Crystal & Symmetry & Case & Functional & Remark & Result \\
\hline
low-density a-InGaZnO4 (ρ = 5.24 g/cm³) & - & O atom (bonded to 2 In and 2 Zn; 3.10 Å from the defect) at interstitial H (charge -1; as H on metal; nearest metals In at 1.8 Å, In at 1.9 Å, Zn at 2.8 Å, Zn at 3.0 Å and Zn at 3.3 Å) & HSE06 on r2SCAN geometries & such values missed their lab check; a learned potential made the glass; usually not the lowest form at this charge; includes a lasting rearrangement of the glass & quadrupole coupling C_Q of ¹⁷O -3.29 MHz \\
a free-standing (111) film of 5 cation layers cut from polar orthorhombic (Pca21) HfO2 & - & polar axis c, with 2 × (O replaced by 2 F) on each face per 45 Å² cell & r2SCAN+rVV10 & not checked against measurements; it may have no barrier to the lower form; only metastable & effective coordination number in cation layer 1 (counted from the polarization's positive face) 5.9; effective coordination number in cation layer 2 (counted from the polarization's positive face) 6.6; effective coordination number in cation layer 3 (counted from the polarization's positive face) 6.6; effective coordination number in cation layer 4 (counted from the polarization's positive face) 6.5; effective coordination number in cation layer 5 (counted from the polarization's positive face) 6.0 \\
bare CoSi2(111), ending in a Si-Co-Si trilayer & - & surface Co atom (bonded to 7 Si, and to Si of the adsorbate; 0.6 Å below the adsorbate-free surface's top heavy atom) beside intact adsorbed Si(OEt)4, coverage 0.91 per nm² & r2SCAN ΔSCF on r2SCAN+rVV10 geometries & its lab check passed, but had no case like this & core-level Co 2p3/2 binding-energy shift (relative to the substrate's own line) 0.33 eV; initial-state part of the Co 2p3/2 shift (relative to the substrate's own line) 0.28 eV; final-state (screening) part of the Co 2p3/2 shift (relative to the substrate's own line) 0.05 eV \\
Pca2₁ HfO2 with 6.25% Ti on the cation sites & - & film orientation (111), +3% biaxial strain, Hf30Ti2O64 simulation cell, one quasi-random structure & LDA & not checked against measurements; linear only in small fields & mean static permittivity (at fixed strain) 28.6; static permittivity normal to the film (at fixed strain) 26.4; static permittivity along the long axis a (at fixed strain) 23.0; static permittivity along b (at fixed strain) 31.9; static permittivity along the polar axis c (at fixed strain) 31.0 \\
monoclinic hafnium zirconate & Pc & Al-on-Hf substitution, polar orthorhombic phase, Hf and Zr in alternate (001) planes, charge 0, spin 1/2, about C1 symmetry, nucleus: Zr with 7 O at 2.01 to 2.40 Å, 2.4 Å from the atom with the most spin & r2SCAN on HSE06 geometries & a lower, rearranged state exists; the isotropic part is numerically unsure by about 3 MHz; the isotropic part lacks core polarization; in a test radical the isotropic part was over 25% off the all-electron value & isotropic ⁹¹Zr hyperfine coupling a 4.48 MHz \\
CH3OH adsorbed on the Al/Rh termination of RhAl(110) & - & - & detailed balance with unit sticking on rev-vdW-DF2 & this method missed its lab check on binding energies & log10 of the desorption rate constant in s⁻¹ (200 °C) 9.1; log10 of the desorption rate constant in s⁻¹ (300 °C) 10.3; log10 of the desorption rate constant in s⁻¹ (400 °C) 11.0 \\
free pair of neutral boron and manganese atoms & - & classical trajectories on the repulsive branch of the lowest potential curve found, at the stated c.m. energy & scalar-relativistic PBE0 & not checked against measurements & momentum-transfer cross section (at 100 eV) 1.76 Å²; momentum-transfer cross section (at 300 eV) 0.993 Å²; momentum-transfer cross section (at 1000 eV) 0.428 Å²; momentum-transfer cross section (at 3000 eV) 0.171 Å² \\
amorphous C96H54 (a-C:H, [H] = 36 at.%) & - & one He atom, at the diffusion bottleneck of one model cell, within a ring of 23 carbon atoms, centred 1.66 Å from the nearest atom of the undistorted glass, with a closest contact of 1.74 Å between He and H & PBE0-D3(BJ) on r2SCAN+rVV10 geometries & not checked against measurements; the glass is a bond-switching model & barrier to permeation (highest point of the easiest path through the glass, relative to the free gas) 0.45 eV; barrier to diffusion (highest point of the easiest path through the glass, relative to the lowest site) 0.45 eV \\
thin melt-quenched SiO2 film on hcp Ru(11-20) & - & 38 atoms/nm² layer, averaged over 2 samples, 80 Å² surface cell & PBEsol + Boltzmann transport & the same calculation in r2SCAN missed its lab check; a learned potential made the layer & diffuseness 1 - p of electron scattering (share of drift momentum lost, 0 if specular) 0.815; added resistivity times thickness per surface of a thick film (averaged over current directions) 6.30 μΩ cm nm; added resistivity times thickness per surface of a thick film (current along [0001]) 3.37 μΩ cm nm; added resistivity times thickness per surface of a thick film (current along [1-100]) 9.24 μΩ cm nm \\
wet-etch step in which aqueous F⁻ breaks the Si-Cl bond of SiH(SiH3)2-Cl (a model cluster for silicon previously etched with a halogen) & - & 1 M etchant, 3 more waters treated explicitly, associative channel & ωB97M-V/SMD//B3LYP-D4 & this method missed its lab check; no saddle was found, so a constrained structure stands in for it; in ωB97M-V/SMD it lies below a neighboring minimum, so is no barrier from that side & Gibbs energy of the first transition state relative to the separated reactants (Si-F forms, 25 °C) 30.0 kJ/mol \\
perovskite LaScO3 & - & stress-free, space group Pnma & r2SCAN+rVV10 & not checked against measurements & share of O in the valence band edge 0.95; share of Sc in the conduction band edge 0.58; share of La in the conduction band edge 0.38 \\
α-cristobalite SiO2(101) with 4.9 single silanols per nm² & - & surface Si atom (bonded to 3 O, and to O of the adsorbate; 1.4 Å below the adsorbate-free surface's top heavy atom) beside reacted atomic O (turned into HO2 (with OH from the slab, on Si)), coverage 0.61 per nm² & r2SCAN ΔSCF on r2SCAN+rVV10 geometries & its lab check passed, but had no case like this; other products may be lower & core-level Si 2p3/2 binding energy (from the vacuum level of the adsorbate-free surface, calibrated to one measured line) 108.66 eV; core-level Si 2p3/2 binding-energy shift (relative to the substrate's own line) 0.01 eV; initial-state part of the Si 2p3/2 shift (relative to the substrate's own line) -0.03 eV; final-state (screening) part of the Si 2p3/2 shift (relative to the substrate's own line) 0.04 eV \\
CH3C(O)O adsorbed on Mo(111) & - & - & r2SCAN+rVV10//rev-vdW-DF2 & the same calculation in rev-vdW-DF2 missed its lab check & formation energy (against CH4(g), H2O(g) and H2(g)) 0.03 eV \\
free pair of neutral argon and arsenic atoms & - & zero of energy at infinitely separated atoms, lowest electronic state obtained & scalar-relativistic CCSD(T) & not checked against measurements & interaction energy (1.5 Å apart) 15.28 eV; interaction energy (1.6 Å apart) 10.63 eV; interaction energy (1.8 Å apart) 5.536 eV; interaction energy (2 Å apart) 3.302 eV; interaction energy (2.2 Å apart) 2.327 eV; interaction energy (2.4 Å apart) 1.496 eV \\
surface decomposition of CHOH* to COH* + H* on the Si termination of tetragonal-phase WSi2(112) & - & - & optB88-vdW//rev-vdW-DF2 & not checked against measurements; the surface itself rearranges & reaction energy (each species adsorbed separately) -0.02 eV \\
3C-carborundum & F-43m & interstitial Co atom & HSE06 & a lower state may be missing; less sure for a partly filled d or f shell; this method missed its lab check & transition level above valence band (+1/0) 1.52 eV; transition level below conduction band (+1/0) 0.71 eV; transition level above valence band (0/-1) 1.98 eV; transition level below conduction band (0/-1) 0.25 eV \\
free pair of neutral sulfur and scandium atoms & - & most stable electronic state found within the spin-unrestricted approach & scalar-relativistic r2SCAN & - & expectation value of S² (0.15 Å apart) 0.79; expectation value of S² (0.2 Å apart) 0.77; expectation value of S² (0.25 Å apart) 0.75; expectation value of S² (0.3 Å apart) 3.75; expectation value of S² (0.35 Å apart) 3.75; expectation value of S² (0.4 Å apart) 0.77 \\
reaction RuCp2(g) + 10 O2(g) → Ru(s) + 10 CO2(g) + 5 H2(g) & - & - & RPBE//rev-vdW-DF2 & this method missed its lab check, putting depositions too far uphill & electronic reaction energy -40.02 eV; reaction free energy with each gas at 1 bar (200 °C) -42.65 eV; reaction free energy with each gas at 1 bar (300 °C) -43.09 eV; reaction free energy with each gas at 1 bar (400 °C) -43.54 eV \\
AlMe2(OiPr) adsorbed on bare Si(100), with buckled dimers (p(2×2)) & - & adsorbed as the whole molecule, 0.85 per square nanometre & r2SCAN+rVV10 & at best metastable, as a reacted form is lower in r2SCAN+rVV10 & deformation energy of the surface 0.38 eV; deformation energy of the adsorbate 1.38 eV; interaction energy of the deformed adsorbate and surface -4.58 eV; nonlocal dispersion term of the adsorption energy -0.46 eV \\
elementary step CHNH2* → CNH2* + H* on the Ru/Si-terminated (110) surface of RuSi in the CsCl structure type & - & - & harmonic transition-state theory on rev-vdW-DF2 & this method missed its lab check on barriers & log10 of the forward rate constant in s⁻¹ (200 °C) 8.2; log10 of the forward rate constant in s⁻¹ (300 °C) 8.8; log10 of the forward rate constant in s⁻¹ (400 °C) 9.3; log10 of the backward rate constant in s⁻¹ (300 °C, per site at unit coverages) 9.2 \\
one Zn atom on a free-standing 1H-MoSe2 monolayer with an Se tetravacancy, two adjacent sites vacant in both the top and bottom faces & - & - & rev-vdW-DF2 on r2SCAN+rVV10 geometries & not checked against measurements; assumes that the spin changes freely; leaving the opening costs more & barrier to pass through the sheet from where it lands 0.57 eV \\
bare RuAl(110) & - & S atom (bonded to C, and to Ru and Al of the surface) of intact adsorbed COS, coverage 1.00 per nm² & r2SCAN on r2SCAN+rVV10 geometries & at best metastable, as a reacted form is lower & Bader charge of S (ground state) -0.44 e; Bader charge of S (with the core hole, counting its charge) -0.38 e; adsorbate's gain of Bader electrons with the core hole (which overstates the charge transfer) 0.78 \\
hydroxylated m-ZrO2(-111) with 4.5 bridging OH/nm² & - & reaction butanal → C4H7O* + H* (as an enolate), cell footprint 1.33 nm² & r2SCAN+rVV10 & this method missed its lab check on barriers; includes a rearrangement of the surface & activation barrier (from the adsorbed state) 0.56 eV \\
asymmetric 27.8° grain boundary (2 -8 7)/(-10 4 1) (Σ13) in fcc Rh & - & - & PBEsol + Landauer transport & the same calculation in r2SCAN missed its lab check & specific resistance 0.382 fΩ m²; mean electron reflection probability (incident from the (2 -8 7) grain) 46.2 %; mean electron reflection probability (incident from the (-10 4 1) grain) 47.6 %; Landauer conductance per area 1.230 ×10¹⁵ S/m² \\